First-principles data

r2SCAN on r2SCAN+rVV10 geometries run on hydroxylated α-cristobalite SiO₂(101) (single silanols, 4.9 OH/nm²), C atom (in C6H19AlN3; bonded to 3 H and N; C-N 1.44 Å; one of 4 alike) of reacted Al(NMe2)3 (turned into C6H19AlN3 (with H from the slab, on O)), θ = 0.61 nm⁻² (remark: other products may be lower) finished: atoms-in-molecules (AIM) charge on C in the ground state = 0.45 e, Bader charge on C in the core-hole state, including the charge of the hole = -0.72 e, Bader electrons gained by the adsorbate upon core-hole creation (overestimates the charge transfer) = 0.06, spread of the C 1s initial-state shifts across like atoms (highest minus lowest) = 0.53 eV
r2SCAN on r2SCAN+rVV10 geometries run on bare Ru(0001), C atom (in C2H6N; bonded to 3 H and N; one of 2 alike) of the adsorbed product of the step Ti(NMe2)4 → Ti(NMe2)3* + NMe2*, coverage 0.99 per nm² (remark: the product may have lower forms) finished: atoms-in-molecules (AIM) charge on C in the ground state = 0.31 e, Bader charge on C in the core-hole state, including the charge of the hole = -0.75 e, Bader electrons gained by the adsorbate upon core-hole creation (overestimates the charge transfer) = 0.64, spread of the C 1s initial-state shifts across like atoms (highest minus lowest) = 0.28 eV